Calculated properties

## interstitial H near the interface of Al2O3 on cation-terminated In0.5Ga0.5As(001), 0.4 Å into the amorphous Al2O3 from interface 1, the upper cation-terminated (001) face of In0.5Ga0.5As against Al2O3, bonded to 1 O at charge +1, bonded to 1 In at charge -1
HISS results
remark: one site in one model; shallow levels aren't counted
stable charge across the gap of In0.5Ga0.5As: 1 e